[r2SCAN+rVV10] Ru(EtCp)2 adsorbed on bare Ru(0001), coverage 0.99 per nm², intact (remark: at best metastable, as a reacted form is lower in r2SCAN+rVV10): d_min(C_ads-Ru_surf) = 2.36 angstrom, d_min(H_ads-Ru_surf) = 1.97 angstrom, largest change in C-H bond length on adsorption = 0.057 angstrom, largest change in C-C bond length on adsorption = 0.051 angstrom, largest change in Ru-C bond length on adsorption = 0.049 angstrom